Ge1 Hg1 Se1(110) slab in Pmn2_1, 16.6 Å thick layer by HSE12 → ionization energy 4.72 eV
N3 Sc1 Y2(11-20) slab in P-3m1, 6.7 Å thick layer by SOGGA → ionization energy 3.01 eV
Au1 Cs2 H5(100) slab in I4mm, 9.3 Å thick layer by HSE06 → ionization energy 3.59 eV
Ag1 As1 Li2 S4(100) slab in I-42m, 13.9 Å thick layer by r2SCAN → ionization energy 6.05 eV
MgAgCl3 in P21/m, (010) surface, 13.0 Å film by r2SCAN → ionization energy 6.73 eV
Rb2 Sn1 Sr1 Te4(001) slab in I-42m, 11.9 Å thick layer by PBEsol → ionization energy 5.07 eV
beta-NaN3(11-20) slab, 10.9 Å thick layer by LDA → ionization energy 5.67 eV
In2 Se5(100) slab in I4/m, 7.3 Å thick layer by BLYP+D3 → ionization energy 5.50 eV
Cl3 Rb1 Sr1(001) slab in Pnma, 7.6 Å thick layer by HSE06 → ionization energy 7.56 eV
ordered Sr0.5Ca0.5AgAs(11-20) slab in P-3m1, 8.9 Å thick layer by r2SCAN → ionization energy 3.66 eV
Ag1 In1 S2(100) slab in Pmn2_1, 6.2 Å thick layer by PBEsol+D3(BJ) → ionization energy 5.79 eV
Ag3AsS4 in Pmn21, (100) surface, 11.6 Å film by r2SCAN+D3(BJ)-ATM → ionization energy 5.90 eV
ordered BaSe0.5Te0.5(010) slab in Pmmn, 10.2 Å thick layer by HSEsol → ionization energy 4.66 eV
Sr2LuBiO6 in P21/c, (010) surface, 5.9 Å film by PBEsol → ionization energy 4.91 eV
Fe1 P4 Ru1(110) slab in P2/m, 12.2 Å thick layer by HISS → ionization energy 5.19 eV
Cd1 Pb3 Sn1 Te5(010) slab in Cm, 4.5 Å thick layer by HISS → ionization energy 5.54 eV
K2NaRhF6 in Fm-3m, (110) surface, 11.8 Å film by HSE06 → ionization energy 6.64 eV
Ba2 O8 Sn3(110) slab in C2/m, 11.4 Å thick layer by HSE06 → ionization energy 5.89 eV
Ge1 Si2(110) slab in I4_1/amd, H-terminated 8.3 Å slab by r2SCAN → ionization energy 5.17 eV
Cu2AlBS4 in I-4, (100) surface, 10.1 Å film by r2SCAN+rVV10 → ionization energy 5.79 eV
Pb3 S1 Sn2 Te4(11-20) slab in R3m, 4.4 Å thick layer by PBEsol → ionization energy 4.67 eV
ZrTe, neutral Te vacancy in a sheet, 36-atom cell by HSE06 (remark: doubtful) → ionization energy 3.94 eV
ordered WSe0.5Te1.5 in Pmc2_1, free-standing 2D crystal, N = 3 layers by HSE06 (remark: doubtful) → ionization energy 4.41 eV
Li2O in P42/mnm, (101) surface, 10.0 Å film by LDA → ionization energy 4.34 eV
Li1 P1 Sr1(11-20) slab in P6_3/mmc, 10.9 Å thick layer by AM05 → ionization energy 2.94 eV
F2 O3 Sr2 Ti1(100) slab in P4/nmm, 3.8 Å thick layer by HSE12s → ionization energy 7.27 eV
Al2 In1 Sb3(100) slab in C2, 20.0 Å thick layer by HSE06 → ionization energy 5.08 eV
Ru1 Sb2 Sr1(100) slab in P4/nmm, 4.4 Å thick layer by v2-sregTM → ionization energy 4.24 eV
Hf3 S2 Se1 Te3 in P31m, free-standing 2D crystal, 1-layer by r2SCAN+rVV10 → ionization energy 4.92 eV
AlNbO4 in P2/c, (001) surface, 12.2 Å film by HSE06 → ionization energy 7.76 eV
La4N2SSe2 in C2/m, (010) surface, 6.0 Å film by PBEsol → ionization energy 3.22 eV
IrSb2 in P21/c, (010) surface, 6.6 Å film by HSE06 → ionization energy 4.84 eV